Simulation summary

one Na atom on free-standing pristine monolayer 1H-WS2, where it lands, in a periodic sheet of 81 atoms | r2SCAN+rVV10 (remark: the spin state depends on the k-mesh) | ε_HOMO relative to E_vac on the atom's side -3.22 eV | energy of the lowest unoccupied state referenced to the atom-side vacuum level -3.16 eV
a-In–Ga–Zn–O with cation ratio In:Ga:Zn = 1:3:2, O atom (neighbours Ga at 1.87 Å (which has 4 O), Ga at 1.88 Å (4 O), Ga at 2.04 Å (5 O)), defect-free, melt-quenched sample 2, broadened by 1 eV, energy scale aligned to the experimental peak of ZnO | LAK with a full core hole on r2SCAN geometries (remark: such values missed their lab check; a learned potential made the glass) | photon energy at which the O K-edge absorption cross section first reaches 0.25 Mb 532.88 eV | center of mass of the O K-edge XAS spectrum between 528 and 548 eV 538.43 eV | O K-edge XANES peak energy (peak 1 of 2) 534.9 eV | photon energy of O K-edge absorption peak 2 of 2 543.3 eV
a-MgAl2O4, reaction Al-O + H2O → Al-OH + H-O of one molecule with one Al-O bond, single site picked for low TS energy, d(Al–O) = 1.84 Å, attacked Al coordination 5 O, leaving O coordination 2 Al + 1 Mg, angles to the bond at that O = 94°, 141° | rev-vdW-DF2 on r2SCAN+rVV10 geometries (remark: the same calculation in r2SCAN+rVV10 missed its lab check on reaction energies; a learned potential made the glass; other bonds change too; the search is unsure in glasses with a metal) | reaction energy relative to the gas-phase molecule and the pristine glass (negative = exothermic) -0.51 eV
overall reaction MoF5(g) + (13/4) SiH4(g) = MoSi2(s) + (5/4) SiF4(g) + (13/2) H2(g) | ωB97M-V with measured sublimation enthalpies and rev-vdW-DF2's formation energy of the solid (remark: this method missed its lab check) | 298 K reaction enthalpy -9.06 eV
gaseous In(NCO)⁺, doublet, cation of: (isocyanato)indium | ωB97X-D3(BJ) | distance between In and N 2.653 Å
N occupying the oxygen site in amorphous 5:1:6 In-Ga-Zn oxide, on the site of a host O formerly bound to Zn (1.91 Å), Zn (1.93 Å), Zn (1.94 Å) and Zn (1.98 Å) | DD-PBE0 (remark: a learned potential made the glass; not checked against measurements, and a related check on crystals missed; one site in one model) | Ec − ε(+1/−1) 1.31 eV | ε(+1/−1) − Ev 1.60 eV
gas-phase ligand exchange Mo(CH2CHCH2)Cp(CO)2 + Al(CH3)3 → Mo(CH2CHCH2)(CH3)(CO)2 + Al(CH3)2Cp | transition-state theory with Eckart tunneling on PW6B95-D3(BJ)//ωB97X-D3(BJ) (remark: not checked against measurements) | log10(k∞/cm³ molecule⁻¹ s⁻¹) at 100 °C -37.1 | log10(k∞/cm³ molecule⁻¹ s⁻¹) at 200 °C -31.4 | log10(k∞/cm³ molecule⁻¹ s⁻¹) at 300 °C -28.5 | log10(k∞/cm³ molecule⁻¹ s⁻¹) at 400 °C -26.5
decomposition step of surface-bound cyclic C(CH3)CH2CH2CH2CH2 to cyclic C(CH3)CH2CH2CH2CH plus adsorbed H on Pt(111) | RPBE//rev-vdW-DF2 (remark: not checked against measurements) | ΔE of reaction with adsorbates at infinite separation -0.29 eV
InGaZnO4:Be (R3m, 11.1% substitution on the Zn site, [Be] = 1.4×10²¹ cm⁻³), non-SOC calculation, crystal with distinct Ga and Zn layers, ordered array of charge-neutral dopants, undoped lattice constants from r2SCAN | HSE06 on r2SCAN geometries (remark: not checked against measurements) | electron–dopant scattering potential (rms matrix element × cell volume) for states 0.73 Å⁻¹ apart and 1.51 eV from the band edge 19 eV Å³
gaseous WF5(OtBu), name: (tert-butoxo)pentafluorotungsten | ωB97M-V without VV10//ωB97X-D3(BJ) | total dipole moment 5.91 D
wurtzite BeO [P63mc], B on Be's site, in its lowest form at each charge | DD-r2SCAN (remark: not checked against measurements) | ΔV_rel (q = -1, EF = EV) 5.3 Å3 | relaxation volume (charge state -1, electron reservoir at the CBM) -2.8 Å3 | slope of defect formation energy vs. (001) biaxial tensile strain, charge state -1, Fermi level at VBM -197 meV/% | dE_f/dε for uniaxial stress ∥ [100] (ε > 0 in tension, q = -1, EF = E_VBM, min. over orientations) -110 meV/% | upper limit over orientations of the formation energy vs. tensile strain slope, uniaxial stress along [100], charge -1, Fermi energy at the valence band edge -3 meV/%
amorphous WO3 with 4.1 × 10¹⁴ OH/cm² (model of W native oxide), reaction Ru(C6H6)(chd) → Ru(C6H6)* + chd (Ru(C6H6)(chd) = (benzene)(1,3-cyclohexadiene)ruthenium), 1.46 nm² supercell | optB88-vdW//r2SCAN+rVV10 (remark: r2SCAN+rVV10 missed its lab check on barriers; a lower path may exist; from a constrained structure, not a true saddle; its electronic state is in doubt; may be too low, as electrons probably enter the slab's coarsely sampled conduction band; one patch of a glass that a learned potential made) | activation barrier relative to the adsorbed state 1.55 eV | saddle-point energy relative to the isolated reactants 0.40 eV
bare monoclinic ZrO2(-111), reaction Zr* + 2 BBr3(g) → [2 B in Zr's place, with 2 Br adsorbed]* + ZrBr4(g) at a top Zr atom (originally bonded to 6 O), 1.33 nm² cell | ωB97M-V//r2SCAN+rVV10 (remark: not checked against measurements) | ΔE of the conversion reaction -5.83 eV
RuBr + Cl⁺ + 2e⁻ channel in the electron ionization of gas-phase RuClBr | PBE0-D3(BJ)//ωB97X-D3(BJ) (remark: not checked against measurements) | thermochemical threshold Eth(0 K) 16.89 eV
reaction Ti(N(CH3)2)3(Cp)* + H* → Ti(N(CH3)2)3* + CpH* on Al-terminated Al3Ti(110) | harmonic transition-state theory on r2SCAN+rVV10//rev-vdW-DF2 (remark: the same calculation in rev-vdW-DF2 missed its lab check on barriers; may include the slab's own magnetism; only an estimate, as no saddle converged) | log10 k_fwd (s⁻¹ per site, unit coverages) at 200 °C -4.4 | log10 k_fwd (s⁻¹ per site, unit coverages) at 300 °C -1.4 | log10 k_fwd (s⁻¹ per site, unit coverages) at 400 °C 0.7 | log10 of the backward rate constant in site⁻¹ s⁻¹ at 300 °C and unit coverages -7.6
W [No. 223], interstitial fluorine, energetically favored site, fluorine surrounded by 5 W, supplied by HF decomposition giving off H2 | r2SCAN (remark: not checked against measurements) | E_sol (no ZPE) 4.84 eV | E_sol (with ZPE) 4.80 eV
gas-phase ion-pair formation e⁻ + Si(nPr)(OMe)3 → Si(nPr)(OMe)2⁺ + OCH3⁻ + e⁻ | PBE0-D3(BJ)//ωB97X-D3(BJ) (remark: not checked against measurements) | thermochemical threshold Eth(0 K) 9.37 eV
pristine NiAl(110), C atom (bonded to H and 2 C; one of 4 alike) of intact adsorbed benzotriazole, adsorbate coverage of 1.08 per nm² | r2SCAN ΔSCF on r2SCAN+rVV10 geometries (remark: not checked against measurements) | core-level C 1s binding-energy shift (relative to C bonded to H and 2 C in gaseous benzotriazole, 1.38 and 1.40 Å from its heavy neighbours, after adding the adsorbate-free surface's work function) -1.22 eV | initial-state part of the C 1s shift (relative to C bonded to H and 2 C in gaseous benzotriazole, 1.38 and 1.40 Å from its heavy neighbours, after adding the adsorbate-free surface's work function) 1.49 eV | final-state (screening) part of the C 1s shift (relative to C bonded to H and 2 C in gaseous benzotriazole, 1.38 and 1.40 Å from its heavy neighbours, after adding the adsorbate-free surface's work function) -2.71 eV
β-Si3N4(10-10) with 4.5 NH2 and 4.5 NH per nm², etch step (*N)2SiF2 + HF(g) + NH3(g) → (*N)SiF3 + *NH + NH3(g) (HF breaking the Si-N back bond, with NH3 as the proton's relay; once the site has reacted with 1 HF), 1.32 nm² cell | r2SCAN+rVV10 | length of the newly formed Si-F bond in the product 1.65 Å | length of the newly formed N-H bond in the product 1.01 Å
SiH3OH(a) → SiH3(a) + OH(a) at the Si-terminated WSi2(112) surface, tetragonal polymorph | r2SCAN+rVV10//rev-vdW-DF2 (remark: not checked against measurements) | ΔE of reaction with adsorbates at infinite separation -1.05 eV
gas-phase dissociative electron attachment e⁻ + Ru(acac)2 → Ru(acac) + acac⁻, acac: acetylacetonato | PBE0-D3(BJ)//ωB97X-D3(BJ) (remark: not checked against measurements; a ground state's spin is unsure) | thermochemical threshold Eth(0 K) 1.85 eV
loss of one H atom from adsorbed CH3N to the Hf/N-terminated HfN(100) surface, leaving CH2N* and H* | harmonic transition-state theory on r2SCAN+rVV10//rev-vdW-DF2 (remark: the same calculation in rev-vdW-DF2 missed its lab check on barriers; the program warned about an electronic state) | 200 °C forward rate constant, log10(k/s⁻¹) 8.4 | 300 °C forward rate constant, log10(k/s⁻¹) 9.0 | 400 °C forward rate constant, log10(k/s⁻¹) 9.5 | log10 of the backward rate constant in site⁻¹ s⁻¹ at 300 °C and unit coverages 7.9
SiHCl3(ads) → SiHCl2(ads) + Cl(ads) on C54-TiSi2(131) (Si/Ti termination, a < b < c) | harmonic transition-state theory on r2SCAN+rVV10//rev-vdW-DF2 (remark: the same calculation in rev-vdW-DF2 missed its lab check on barriers) | 200 °C forward rate constant, log10(k/s⁻¹) 10.6 | 300 °C forward rate constant, log10(k/s⁻¹) 11.0 | 400 °C forward rate constant, log10(k/s⁻¹) 11.3 | log10 of the backward rate constant in site⁻¹ s⁻¹ at 300 °C and unit coverages -7.5 | log10 of the reactive sticking probability at 300 °C 0.0
the gas-phase dissociative ionization e⁻ + CuI → Cu⁺ + I + 2 e⁻ | CCSD(T)//ωB97X-D3(BJ) (remark: not checked against measurements; includes a large, rough spin-orbit shift) | thermochemical threshold Eth(0 K) 10.53 eV